First-principles data

compound	space group	case	theory	radial distance R of the 6 nearest O atoms from Pb [angstrom]	Pb–O bond-stretching force constant (6 nearest O neighbours) [eV/Å²]
rhombohedral ZnInGaO$_4$ (indium gallium zinc oxide)	R3m	Pb$_\text{In}$ defect, ordered model, charge +1	DFT-r2SCAN	2.20	5.8